Calculated properties

hybrid DFT (HSE06) run on CdMnSe2 (space group Pna21) finished: calculated band gap = 2.48 eV
r²SCAN+U run on copper(II) ferrite (space group Imma) finished: largest atomic moment = 3.92 μB, magnetisation = 0.00 T, lead of parallel spins over the best other order = -181 meV per magnetic atom [lab value: CuFe2O4 (tetragonal spinel, I41/amd): saturation magnetisation 0.17 T (298 K, slow cooled)]